Within rev-vdW-DF2, CdI2-type FeBr2 (uniaxial strain ∥ [11-20]: +1%) is found to have a mean transverse strain of -0.254 %.